| crystal | symmetry | system | theory | remark | result |
|---|---|---|---|---|---|
| Hf3ZrC | Pm-3m, No. 221 | - | DFT-r2SCAN | doubtful | density of states within about 0.2 eV of the Fermi level 1.248 states/eV per atom |
| Ba2CuNiGe6 | Amm2, No. 38 | - | r2SCAN+SOC | - | density of states within about 0.2 eV of the Fermi level 0.329 states/eV per atom |
| MgPbF6 | Fm-3m, No. 225 | - | DFT-PBEsol | doubtful | hole mass (harmonic mean over directions) 2.901 m_e |
| Ga6As5N | P31m | - | DFT-r2SCAN | - | density 5.481 g/cm³; mean distance to the nearest neighbour 2.242 Å; lattice constant a 6.675 Å; lattice constant c 6.335 Å; mean distance from N to its 4 nearest neighbours 2.008 Å; mean distance from As to its 4 nearest neighbours 2.451 Å |
| Ba2AuAs | Fm-3m, No. 225 | - | MACE-MPA-0 (machine-learned potential) | without LO-TO splitting | top optical phonon 98 cm-1 |
| Pt2Ag5 | C2/m | - | WC | - | density of states within about 0.2 eV of the Fermi level 0.339 states/eV per atom |
| KAgRbIrH6 | F-43m | - | DFT (LDA) | without LO-TO splitting | top optical phonon 2300 cm-1 |
| K2Mg3PbP4 | C222 | - | DFT-r2SCAN | doubtful | mean electron mass 0.30 m_e |
| InAl4P4Sb | R3m, No. 160 | +3% uniaxial strain along [11-20], other dimensions held | DFT-r2SCAN | - | mean distance to the nearest neighbour 2.414 Å; shortest distance from P to its first shell of neighbours 2.367 Å; longest distance from P to its first shell of neighbours 2.540 Å |
| InSbV2O8 | P2 | - | DFT-HSE06 | - | volume 19.9 Å³/atom |
| TaPd2 | Cmcm, No. 63 | +1.6% biaxial strain in the (001) plane | HISS+SOC | doubtful | calculated band gap 0.00 eV |
| L12 HfPt3 | Pm-3m | - | DFT-r2SCAN | - | lattice constant a 4.007 Å; density 19.71 g/cm³; mean distance to the nearest neighbour 2.833 Å |
| NiS2 | Pnnm | - | DFT-r2SCAN | - | lowest optical phonon at the zone centre (negative if imaginary) 115.4 cm⁻¹ |
| K2GeBr4 | C2/m, No. 12 | - | rev-vdW-DF2 | - | volume 32.0 Å³/atom |
| Pb4GeSn3 | Cm | - | DFT-HSE06 | without LO-TO splitting | top optical phonon 189 cm-1 |
| CoBi2O6 | P-31m | +2.4% uniaxial strain along [0001] | DFT-r2SCAN | - | lowest optical phonon at the zone centre (negative if imaginary) 33.97 cm⁻¹ |